Simulation summary

crystal	space group	system	method	remark	overall reaction energy per removed atom [eV]
fluorine-terminated bixbyite-type In₂O₃(111) with a F surface density of 3.4 nm⁻²	-	reaction In* + 3 F* + Sn(acac)2(g) → In vacancy + InF2(acac)(g) + SnF(acac)(g) at a top In atom (originally bonded to 3 O and 3 F), simulation cell with a 1.78 nm² cross-section parallel to the surface	RPBE//r2SCAN+rVV10	r2SCAN+rVV10 missed its lab check on which materials etch	2.69
bulk Mo	Im-3m	etch reaction Mo(s) + Hhfac(g) → Mo(hfac)(g) + 0.5 H2(g)	r2SCAN+rVV10	-	4.06
amorphous HfO₂ surface with an F coverage of 6.7 nm⁻²	-	reaction Hf* + 4 F* + 4 Hacac(g) → Hf vacancy + Hf(acac)4(g) + 4 HF(g) at a top Hf atom (originally bonded to 5 F and 1 O), simulation cell with a 1.19 nm² cross-section parallel to the surface	RPBE//r2SCAN+rVV10	r2SCAN+rVV10 missed its lab check on which materials etch; one patch of a glass that a learned potential made; the surface is metastable, as it has a lower form	3.41
amorphous ZrF₄ (a-ZrF₄)	-	reaction Zr* + 4 F* + CH4(g) → Zr vacancy + ZrF3(CH3)(g) + HF(g) at a top Zr atom (originally bonded to 6 F), simulation cell with a 1.39 nm² cross-section parallel to the surface	ωB97M-V//r2SCAN+rVV10	r2SCAN+rVV10 missed its lab check on which materials etch; one site of one small amorphous model	5.30